DFT results

Q: What does PBEsol give for Si5Ge3 in #215?
A: The bulk modulus is 85 GPa.

Task: estimate the PBEsol result for a (110) slab of Al4Ni in #87 (17.3 Å thick film).
Answer: density of states within about 0.2 eV of the Fermi level 0.479 states/eV per atom

Q: What does LDA give for In2SeS in #164?
A: The calculated smallest direct gap is 0.292 eV.

Task: estimate the PBE0@PBE result for the (11-20) surface of GaAlN2 in R3m (6.3 Å film).
Answer: calculated smallest direct gap 4.108 eV

Task: estimate the r2SCAN result for Al2TaVO8 in I-4 (remark: doubtful).
Answer: hole mass (harmonic mean over directions) 2.469 m_e

Q: What does r2SCAN+D3(BJ) give for a sheet of ZrMo2O8 in P-3m1 (2 layers)?
A: The ionization potential is 9.22 eV.

Q: What does PBEsol give for the C(N) defect (next to 4 Al and 2 Sc) in Al2Sc3N5 in #71 (with 20% carbon)?
A: The lattice constant a is 3.046 Å, the lattice constant b is 4.426 Å, the lattice constant c is 15.36 Å, the mean distance from the doped site to its 6 nearest neighbours is 2.182 Å and the change in volume per atom is 2.523 %.

Task: estimate the PBE0@PBE result for a two-dimensional structure of GaInSSe in #160 (2 layers thick).
Answer: calculated band gap 2.57 eV